DFT results

Al3PAsSb [Cm] | DFT (PBEsol) | lowest zone-center optical phonon frequency (negative if imaginary) 73.05 cm^-1
omega-Nb [P6/mmm] | MACE-MPA-0 (machine-learned potential) | lowest zone-center optical phonon frequency (negative if imaginary) -143.8 cm^-1
Ga5PAs3Sb [Imm2] | PET-OMat-S (machine-learned potential) | lowest zone-center optical phonon frequency (negative if imaginary) 50.26 cm^-1
Ti3MoCuNi [I4/mmm], (110) plane strained biaxially by +1% | EAM (force field) | lowest zone-center optical phonon frequency (negative if imaginary) 76.31 cm^-1
SiSe2 (silicon diselenide) [I-42d], external pressure of 3 GPa | r2SCAN meta-GGA | lowest zone-center optical phonon frequency (negative if imaginary) 82.88 cm^-1 | average lattice thermal conductivity at 300 K 7.269 W/mK | κ_lat ⊥ c at 300 K 6.344 W/mK | phonon thermal conductivity along the c-axis at 300 K 9.118 W/mK | lattice thermal conductivity (κ_xx + κ_yy + κ_zz)/3 at 300 K with one isotope per element 7.644 W/mK
Zr4W [I4/m] | EAM (force field) | lowest zone-center optical phonon frequency (negative if imaginary) 86.14 cm^-1
SbI3Br2Cl6 [P-1], external pressure of 4.5 GPa | HSE06+D3(BJ) | lowest zone-center optical phonon frequency (negative if imaginary) 61.42 cm^-1
Y3InN [Pm-3m], (001) plane strained biaxially by +0.75% | HSE06 hybrid DFT | lowest zone-center optical phonon frequency (negative if imaginary) 111.7 cm^-1
Ga3PAs2 [I4/mmm] | DFT (PBEsol) | lowest zone-center optical phonon frequency (negative if imaginary) 35.61 cm^-1
GaAl3BAs5 [R3m], +1.5% biaxial strain in (0001), no Poisson relaxation | PET-MAD-S 1.6 (machine-learned potential) | lowest zone-center optical phonon frequency (negative if imaginary) 50.68 cm^-1
SnGeSi4 [P3m1] | PET-OMAD-S (machine-learned potential) | lowest zone-center optical phonon frequency (negative if imaginary) 52.36 cm^-1
AlBN2 [P-4m2], (001) plane strained biaxially by +2% | DFT (PBEsol) | lowest zone-center optical phonon frequency (negative if imaginary) 239.2 cm^-1 | average lattice thermal conductivity at 300 K 92.67 W/mK | κ_lat ⊥ c at 300 K 107.2 W/mK | lattice thermal conductivity (κ_xx + κ_yy + κ_zz)/3 at 300 K with one isotope per element 95.01 W/mK
In2Al2P3Sb [R3m], +2% biaxial strain in the (11-20) plane | DFT-LDA | lowest zone-center optical phonon frequency (negative if imaginary) 44.40 cm^-1
cinnabar cadmium telluride [P3121], +2.4% biaxial strain in (10-10), no Poisson relaxation | PET-MAD-S 1.6 (machine-learned potential) | lowest zone-center optical phonon frequency (negative if imaginary) 31.21 cm^-1
ZrTi2Ni3Si3 [P3m1], (0001) plane strained biaxially by -1.5% | DFT (PBEsol) | lowest zone-center optical phonon frequency (negative if imaginary) 124.6 cm^-1
Sc2S [P-3m1], uniaxial strain ∥ [1-100]: +3.6% | PET-MAD-S 1.6 (machine-learned potential) | lowest zone-center optical phonon frequency (negative if imaginary) 177.8 cm^-1